Simulation summary

BaPdGe3, (100) film, about 9 Å thick, with Rh for the outermost Pd / HSEsol / work function φ 3.8 eV
V5Al3 (I-4m2) / PET-OMAD-S (machine-learned potential) / volume 14 Å3/atom
Ge1 Si5 V1 W2 (Fmm2), (100) surface plane, 4.5-Å-thick slab / DFT (PBEsol) / average nearest-neighbor distance ⟨dNN⟩ 2.491 Å / slab thickness between the outermost nuclei 2.896 Å / minimum nearest-neighbour distance 2.426 Å
Sr2Mg4SnGe3 (P-4m2), neutral Mg vacancy (site 3 of 3), 30-atom cell / rev-vdW-DF2 / average DOS within approximately ±0.4 eV of the Fermi level 0.314 states/eV per atom
Ca3 La1 Sr2 Te6 (C2/m) / DFT (PBEsol) / average DOS within approximately ±0.4 eV of the Fermi level 0.276 states/eV per atom
Ge1 O10 Sc4 Si1 (I-4m2) / DFT (PBEsol) / ΔEf -3.1 eV atom⁻¹
Co1 Cu3 Ni1, (11-20)-oriented film, roughly 7 Å in thickness, outermost Co sites occupied by Ir / BLYP / net magnetization 0.3 Bohr magnetons per atom
Sc3P2 (Pnma) / r²SCAN+D3(BJ)-ATM / average DOS within approximately ±0.4 eV of the Fermi level 0.669 states/eV per atom